DFT results

clean Cu(111), reaction [C6H13S]* + Ru(tmm)(CO)3 → [C6H13S]Ru(tmm)(CO)2* + CO (Ru(tmm)(CO)3 = tricarbonyl(trimethylenemethane)ruthenium) at a full inhibitor layer of hexanethiol (bound by HexSH → C6H13S* + ½ H2; 6.1 per nm²), less one molecule per cell,, 1.48 nm² surface unit cell, gas-phase pressure of 10 Pa | transition-state theory on rev-vdW-DF2//r²SCAN+rVV10 (remark: not checked against measurements; a structure isn't fully relaxed; from a constrained structure, not a true saddle; the final products' energy is unknown; with estimated vibrations) | base-10 logarithm of the per-site net rate in s⁻¹ at 150 °C, assuming no competing reactions -37.7 | base-10 logarithm of the per-site net rate in s⁻¹ at 250 °C, assuming no competing reactions -30.6 | base-10 logarithm of the per-site net rate in s⁻¹ at 350 °C, assuming no competing reactions -25.8